First-principles data

According to DFT-PBEsol, VMn3Se6 [R3] (remark: not the ground state; doubtful) has a density of states within about 0.4 eV of the Fermi level of 0.777 states/eV per atom, a spin polarisation near the Fermi level of -15.12 % and a largest spin moment on one atom of 2.905 μB.

According to DFT-HSE06, RhZn7 [Fm-3m] has a density of states within about 0.4 eV of the Fermi level of 0.292 states/eV per atom.

At the DFT (LDA) level, trigonal Ga5IrSc3 [P31m] shows a density of states within about 0.4 eV of the Fermi level of 0.387 states/eV per atom.

According to DFT-r2SCAN, Ge at the Bi position (next to 1 Bi and 3 Pd) in rhombohedral Bi8Pd3Pt [R-3] (1 of 16 replaced) has a density of states within about 0.4 eV of the Fermi level of 0.439 states/eV per atom.

According to DFT-PBEsol, Se at the Sb position in orthorhombic CuMgSb [Cmc21] (1 of 8 replaced) has a density of states within about 0.4 eV of the Fermi level of 0.209 states/eV per atom.

According to DFT-HSE06, a neutral Pd vacancy in Mg5Pd [P4/mmm] (24-atom cell) has a density of states within about 0.4 eV of the Fermi level of 0.326 states/eV per atom.

At the DFT-r2SCAN level, a neutral vanadium-on-Ti antisite in tetragonal Pd9VTi2 [P4/mmm] (supercell of 48 atoms) shows a density of states within about 0.4 eV of the Fermi level of 0.469 states/eV per atom, a spin polarisation near the Fermi level of 44.79 %, a net spin moment of the cell of 8.069 μB and a largest spin moment on one atom of 1.933 μB.

According to DFT-r2SCAN, Al substituting for Cr (4-fold site) in Cr23C6 [Fm-3m] (1 in 23) has a density of states within about 0.4 eV of the Fermi level of 0.834 states/eV per atom.

According to DFT-PBEsol, La substituting for Sr in Sr2TiTaO6 [Fm-3m] (1 in 8) has a density of states within about 0.4 eV of the Fermi level of 0.234 states/eV per atom.

According to DFT-HSE06, the neutral Sc vacancy in monoclinic Co2MnScC [P2/m] (supercell of 30 atoms) has a density of states within about 0.4 eV of the Fermi level of 0.247 states/eV per atom, a spin polarisation near the Fermi level of 32.76 %, a net spin moment of the cell of 34.17 μB and a largest spin moment on one atom of 3.197 μB.

At the DFT-HSE06 level, Ta substituting for Cu in θ-Al2Cu [I4/mcm] (25% Ta) shows a density of states within about 0.4 eV of the Fermi level of 0.316 states/eV per atom.

At the HSEsol level, hexagonal IrTiGe [P-6m2] shows a density of states within about 0.4 eV of the Fermi level of 0.500 states/eV per atom.

At the DFT-HSE06 level, monoclinic SnNi2Y2 [P2/m] shows a density of states within about 0.4 eV of the Fermi level of 0.436 states/eV per atom.

According to TM, Pt at the Rh position in tetragonal Rh4CaP3 [P4/mmm] (1 of 16 replaced) has a density of states within about 0.4 eV of the Fermi level of 0.395 states/eV per atom.

According to DFT-r2SCAN, Pb at the Al position in orthorhombic AlPd2La5 [Fmmm] (1 of 4 replaced) has a density of states within about 0.4 eV of the Fermi level of 1.081 states/eV per atom.

At the DFT (LDA) level, a neutral Ni vacancy in Co4NiCu3 [R-3m] (32-atom cell) shows a density of states within about 0.4 eV of the Fermi level of 1.206 states/eV per atom, a spin polarisation near the Fermi level of -63.88 %, a net spin moment of the cell of 25.75 μB and a largest spin moment on one atom of 1.554 μB.

At the DFT-PBEsol level, a neutral Te self-interstitial in monoclinic SnIn2CaTe4 [P2/m] (supercell of 32 atoms) shows a density of states within about 0.4 eV of the Fermi level of 0.374 states/eV per atom.

According to DFT-HSE06, the neutral Mo vacancy (8-fold site) in orthorhombic IrMo3Ta4 [Pmmm] (supercell of 32 atoms) has a density of states within about 0.4 eV of the Fermi level of 0.484 states/eV per atom.

At the v2-sregTM level, the neutral Zn vacancy in trigonal Al2Zn2MgCa [P-3m1] (supercell of 36 atoms) shows a density of states within about 0.4 eV of the Fermi level of 0.399 states/eV per atom.

At the DFT-r2SCAN level, Ta at the Pu position in orthorhombic OsPuB2 [Pnma] (1 of 8 replaced) shows a density of states within about 0.4 eV of the Fermi level of 0.520 states/eV per atom, a spin polarisation near the Fermi level of 62.62 %, a net spin moment of the cell of 29.65 μB and a largest spin moment on one atom of 4.560 μB.

According to DFT-PBEsol, a neutral C interstitial defect in cubic Ni4PdTi [F-43m] (supercell of 24 atoms) has a density of states within about 0.4 eV of the Fermi level of 0.999 states/eV per atom.

According to r2SCAN+SOC, tetragonal Nb4N5 [I4/m] has a density of states within about 0.4 eV of the Fermi level of 0.223 states/eV per atom.

At the mTASK level, a neutral B interstitial defect in tetragonal GaIn6Ca [P4/mmm] (supercell of 32 atoms) shows a density of states within about 0.4 eV of the Fermi level of 0.369 states/eV per atom.

At the DFT-PBEsol level, Mn at the Cu position (next to 10 Cu and 2 Ti) in tetragonal Cu8Ti [I4/mmm] (1 of 24 replaced) shows a density of states within about 0.4 eV of the Fermi level of 0.637 states/eV per atom, a spin polarisation near the Fermi level of -10.02 % and a largest spin moment on one atom of 1.428 μB.

According to DFT-PBEsol, trigonal MoNb6TaC4 [P3m1] has a density of states within about 0.4 eV of the Fermi level of 0.463 states/eV per atom.

At the DFT-HSE06 level, monoclinic Ge7C [Pm] shows a density of states within about 0.4 eV of the Fermi level of 0.058 states/eV per atom.

At the SCAN+rVV10 level, rhombohedral Sn2Ag4Se5 [R-3m] shows a density of states within about 0.4 eV of the Fermi level of 0.450 states/eV per atom.

According to DFT-PBEsol, Zr at the Sn position in NiAs-type SnIr (12.5% Zr substitution) has a density of states within about 0.4 eV of the Fermi level of 0.492 states/eV per atom.

According to BEEF-vdW, hexagonal WCo6Mn6Ge5 [P-62m] (far configuration) has a density of states within about 0.4 eV of the Fermi level of 0.864 states/eV per atom, a spin polarisation near the Fermi level of -16.01 % and a largest spin moment on one atom of 2.347 μB.

According to BEEF-vdW, a neutral Al self-interstitial in tetragonal Al3Ni2Ta [P4/mmm] (supercell of 24 atoms) (remark: doubtful: a label or description may not fit the structure that was computed) has a density of states within about 0.4 eV of the Fermi level of 0.316 states/eV per atom.

At the r2SCAN+rVV10 level, orthorhombic Co3Ru3Ta2 [Pmm2] shows a density of states within about 0.4 eV of the Fermi level of 1.032 states/eV per atom.

At the DFT (LDA) level, rhombohedral Ga3RuMg2 [R-3m] shows a density of states within about 0.4 eV of the Fermi level of 0.398 states/eV per atom.